Simulation summary

We ran HSE on ordered CsI$_{0.75}$Br$_{0.25}$ (Cmmm) and found that its calculated band gap is 4.96 eV. When C$_4$H$_2$Cl$_2$N$_4$O$_2$ (C2/c) is calculated with r2SCAN+rVV10, the mean Bader charge (C) is 0.95 e, the mean Bader charge (H) is 0.51 e, the mean Bader charge (O) is -0.50 e, the mean Bader charge (N) is -0.88 e and the mean Bader charge (Cl) is -0.15 e. When PdTiHf (P4/nmm) is calculated with r²SCAN, the states at Fermi level with spin-orbit coupling is 0.60 per eV per atom. When InRbAs$_2$O$_7$ (P$\bar{1}$) is calculated with HSE, the calculated least direct gap is 4.83 eV and the calculated band gap with spin-orbit coupling is 4.81 eV. When AlRb$_2$CsS$_3$ (C2/m) is calculated with r2SCAN+rVV10, the distance to the next valence band is 0.01 eV. We ran r2SCAN+U on VCrO$_3$ (P1) and found that its electron density of states mass is 15 m_e, its effective density of conduction states at 300 K is 1.4e+21 per cm³, its distance to the next conduction band of its spin is 0.03 eV, its hole mass is 16 m_e, its hole density of states mass is 11 m_e and its effective density of valence states at 300 K is 9.3e+20 per cm³. When Fr2Pb(NO3)2Cl2 (#141) is calculated with r²SCAN, the field gradient Vzz (Fr) is -20.8 ×10²¹ V/m², the field gradient's asymmetry (Fr) is 0.39, the field gradient Vzz (Pb) is 11.1 ×10²¹ V/m², the field gradient's asymmetry (Pb) is 0.00, the field gradient Vzz (N) is 0.27 ×10²¹ V/m² and the field gradient's asymmetry (N) is 0.19. We ran r²SCAN on SnFeY$_4$ (P$\bar{1}$) and found that its electrons per atom (filled shells, Y 4d) is 2.1, its band centre from the Fermi level (filled shells, Y 4d) is -1.48 eV, its electrons per atom (filled shells, Fe 3d) is 6.7, its band centre from the Fermi level (filled shells, Fe 3d) is -2.34 eV, its electrons per atom (filled shells, Sn 5s) is 1.4 and its band centre from the Fermi level (filled shells, Sn 5s) is -7.49 eV. We ran r2SCAN+rVV10 on C$_{18}$H$_{10}$Cl$_2$N$_2$O$_4$ (P2$_1$/c) and found that its electron mass (along b) is 2.0 m_e. We ran HSE on ZrHf$_2$YN$_4$ (Imma) and found that its calculated band gap is 0.00 eV. We ran r²SCAN on Ca3PdP2 (Pnma) and found that its electron effective mass is 1.00 electron masses. When GaFe$_2$Ti$_3$ (P4/mmm) is calculated with r²SCAN, the nearest neighbours (Ti–Fe) is 2.55 Å and the nearest neighbours (Ti–Ga) is 2.73 Å. We ran r²SCAN on MgCuGa5 (P4/mmm) and found that its quadrupole coupling size (Cu) is 2.97 MHz and its highest NQR line (Cu) is 1.49 MHz. We ran r2SCAN with spin–orbit coupling on SbP$_5$O$_{14}$ (Pnma) and found that its r2SCAN gap with the coupling is 5.31 eV. When C$_8$H$_{16}$Cl$_2$CuHg$_2$N$_8$ (P$\bar{1}$) is calculated with r2SCAN+rVV10, the energy above hull is 236 meV/atom, the cohesive energy is 4.05 eV/atom, the density is 2.93 g/cm³ and the formation energy with spin-orbit coupling is -0.113 eV/atom. We ran r²SCAN on AuPdCa (Imma) and found that its field gradient Vzz (Ca) is 0.10 ×10²¹ V/m², its field gradient's asymmetry (Ca) is 0.41, its quadrupole coupling size (Ca) is 0.099 MHz, its highest NQR line (Ca) is 0.021 MHz, its field gradient Vzz (Pd) is -11.3 ×10²¹ V/m² and its field gradient's asymmetry (Pd) is 0.09. We ran r²SCAN on UN (R$\bar{3}$m) and found that its reflectance (450 nm) is 41 %, its reflectance (550 nm) is 52 %, its reflectance (633 nm) is 46 % and its reflectance (650 nm) is 45 %. We ran r²SCAN on samarium nickel phosphide (SmNi2P2) (I4/mmm) and found that its colour CIELAB (L*) is 73, its colour CIELAB (a*) is 1, its colour CIELAB (b*) is 2 and its colour CIELAB (C*) is 2. We ran r2SCAN+U on 6H-B phase of NiBa$_3$Sb$_2$O$_9$ and found that its electron density of states mass is 0.35 m_e, its effective density of conduction states at 300 K is 5.2e+18 per cm³, its distance to the next conduction band of its spin is 0.31 eV, its hole mass is 2.7 m_e, its hole density of states mass is 5.5 m_e and its effective density of valence states at 300 K is 3.3e+20 per cm³. We ran r²SCAN on Zn$_2$La$_3$Si$_2$ (Immm) and found that its bulk modulus is 66 GPa. When Hf2Ni3Si (P63/mmc) is calculated with r²SCAN, the nearest neighbours (Ni–Si) is 2.41 Å and the nearest neighbours (Hf–Ni) is 2.75 Å. We ran r²SCAN on In$_3$IrSr$_3$ (C2/m) and found that its mean Bader basin volume (Sr) is 22.2 Å³, its mean Bader basin volume (Ir) is 33.0 Å³ and its mean Bader basin volume (In) is 38.6 Å³. We ran r2SCAN+rVV10 on potassium zirconium chloride (KZrCl14) (P1) and found that its energy above hull is 82 meV/atom, its cohesive energy is 2.60 eV/atom and its density is 2.20 g/cm³. We ran r2SCAN+rVV10 on C12H12F12 (P-1) and found that its energy above hull is 225 meV/atom, its cohesive energy is 4.54 eV/atom and its density is 1.96 g/cm³.